Computed values

| compound | theory | remark | result |
|---|---|---|---|
| monoclinic ZrO₂ (111̄) grown on orthorhombic Li₂PdO₂ (001) | r2SCAN+rVV10 | - | separation work 1.46 J/m^2; closest atomic contact across the interface 1.85 angstrom; interface dipole Δ 1.52 eV |
| rhombohedral Bi₃Se₄ (0001) grown on cubic TaN (100) | r2SCAN+rVV10 | - | separation work 1.81 J/m^2; closest atomic contact across the interface 2.65 angstrom; contact potential difference Φ(film) − Φ(substrate) 1.59 eV |
| tetragonal CsN₃ (112) grown on cubic InP (100) | r2SCAN+rVV10 | - | separation work 0.524 J/m^2; closest atomic contact across the interface 2.41 angstrom; interface dipole Δ -1.66 eV |
| hexagonal YB₂ (101̄1) grown on tetragonal Na₂HgO₂ (001), fit 2 | r2SCAN+rVV10 | this method failed a lab check: work of separation | separation work 1.81 J/m^2 |
| P-3m1 Ni2In3(10-10) on Pna21 BeSiN2(010) | r2SCAN+rVV10 | this method failed a lab check: work of separation | separation work 1.53 J/m^2 |
| tetragonal TiAl₃ (112) grown on cubic Gd₂O₃ (110) | r2SCAN+rVV10 | this method failed a lab check: work of separation | separation work 1.21 J/m^2 |
| tetragonal MoSi₂ (101) grown on rhombohedral ZnTiO₃ (0001), fit 2 | r2SCAN+rVV10 | this method failed a lab check: work of separation | separation work 1.37 J/m^2 |
| fcc Al (110) grown on tetragonal AlInAs₂ (112) [zincblende (110)] | r2SCAN+rVV10 | this method failed a lab check: work of separation | separation work 0.946 J/m^2 |
| rhombohedral NaInSe₂ (112̄0) grown on trigonal ZrS₂ (0001) | r2SCAN+rVV10 | - | separation work 0.280 J/m^2; closest atomic contact across the interface 3.02 angstrom; interface dipole Δ -0.194 eV |
| tetragonal Ga₂Te₅ (101) grown on cubic CdTe (100) | r2SCAN+rVV10 | - | separation work 0.296 J/m^2; closest atomic contact across the interface 2.64 angstrom; interface dipole Δ 0.0544 eV |
| hexagonal GaN (101̄0) grown on rhombohedral LaAlO₃ (0001), fit 2 | r2SCAN+rVV10 | - | separation work 1.69 J/m^2; closest atomic contact across the interface 1.89 angstrom; interface dipole Δ 1.21 eV |
| tetragonal Sr₂ZnN₂ (001) grown on cubic NaCl (100), fit 2 | r2SCAN+rVV10 | - | separation work 0.298 J/m^2; closest atomic contact across the interface 2.47 angstrom; interface dipole Δ -0.432 eV |
| hexagonal Nb₃S₄ (112̄0) grown on tetragonal BaHI (001) | r2SCAN+rVV10 | this method failed a lab check: work of separation | separation work 0.231 J/m^2 |
| cubic Bi₂Sn₂O₇ (110) grown on α-SrTa₂O₆ (001) | r2SCAN+rVV10 | - | separation work 1.19 J/m^2; closest atomic contact across the interface 1.99 angstrom; interface dipole Δ 0.0622 eV |
| orthorhombic NiSi (111) grown on tetragonal Bi₂O₂Se (101) | r2SCAN+rVV10 | this method failed a lab check: work of separation | separation work 1.36 J/m^2 |
| cubic TiN (100) grown on cubic Li₂Se (111) | r2SCAN+rVV10 | this method failed a lab check: work of separation | separation work 0.573 J/m^2 |
| cubic ZrMo₂ (111) grown on hexagonal MgB₂ (101̄1), fit 4 | r2SCAN+rVV10 | - | separation work 3.84 J/m^2; closest atomic contact across the interface 2.12 angstrom; contact potential difference Φ(film) − Φ(substrate) 1.19 eV |
| Pm-3m TbZn(100) on Pnma TiSi(210) | r2SCAN+rVV10 | - | separation work 2.55 J/m^2; closest atomic contact across the interface 2.76 angstrom; contact potential difference Φ(film) − Φ(substrate) -1.29 eV |
| P63/mmc Lu(10-10) on I-42d ZnSnAs2(101) | r2SCAN+rVV10 | this method failed a lab check: work of separation | separation work 2.99 J/m^2 |
| Fm-3m ErSb(100) on I4/mcm CuAl2(211) | r2SCAN+rVV10 | - | separation work 1.30 J/m^2; closest atomic contact across the interface 2.59 angstrom; contact potential difference Φ(film) − Φ(substrate) -0.146 eV |
| cubic La (111) grown on hexagonal Ti₂GaC (101̄0), fit 3 | r2SCAN+rVV10 | - | separation work 2.03 J/m^2; closest atomic contact across the interface 2.64 angstrom; contact potential difference Φ(film) − Φ(substrate) -0.675 eV |
| orthorhombic CsO (011) grown on orthorhombic InOF (100) | r2SCAN+rVV10 | - | separation work 0.659 J/m^2; closest atomic contact across the interface 2.79 angstrom; interface dipole Δ -3.69 eV |
| interface between Cu (111) and KCl (001) | r2SCAN+rVV10 | this method failed a lab check: a work of adhesion's change between two substrates | ideal work of separation (W_sep) 0.390 J/m^2; work of adhesion (lesser of the work of separation and twice the metal surface energy) 0.393 J/m^2; Young contact angle θY 142 degrees |
| orthorhombic Sb₂Se₃ (100) grown on perovskite LaRhO₃ (001) | r2SCAN+rVV10 | - | separation work 0.917 J/m^2; closest atomic contact across the interface 2.18 angstrom; interface dipole Δ 0.195 eV |
| tetragonal CuInS₂ (103) grown on anti-PbCl2-type Cs₂S (100) | r2SCAN+rVV10 | - | separation work 0.791 J/m^2; closest atomic contact across the interface 2.44 angstrom; interface dipole Δ 3.31 eV |
| Fm-3m HoAs(100) on F-43m HfPdSn(100) | r2SCAN+rVV10 | this method failed a lab check: work of separation | separation work 1.52 J/m^2 |
| trigonal Sb₂Te (0001) grown on tetragonal NbAs (103) | r2SCAN+rVV10 | - | separation work 0.838 J/m^2; closest atomic contact across the interface 2.78 angstrom; contact potential difference Φ(film) − Φ(substrate) -0.301 eV |
| perovskite LaRhO₃ (001) grown on tetragonal SnO₂ (100) | r2SCAN+rVV10 | - | separation work 2.77 J/m^2; closest atomic contact across the interface 1.98 angstrom; interface dipole Δ -2.31 eV |
| Pbcm PbO(100) on P63/mmc InSe(0001) | r2SCAN+rVV10 | - | separation work 0.296 J/m^2; closest atomic contact across the interface 3.75 angstrom; interface dipole Δ -0.213 eV |
| I4/mmm Gd2BiO2(001) on F-43m CdSe(100) | r2SCAN+rVV10 | this method failed a lab check: work of separation | separation work 2.09 J/m^2 |
| D03 Fe₃Al (100) grown on fcc Cu (100) | r2SCAN+rVV10 | - | separation work 3.22 J/m^2; closest atomic contact across the interface 2.37 angstrom; contact potential difference Φ(film) − Φ(substrate) -0.475 eV |
| rhombohedral NaYS₂ (0001) grown on cubic BAs (111)B | r2SCAN+rVV10 | - | separation work 0.362 J/m^2; closest atomic contact across the interface 2.86 angstrom |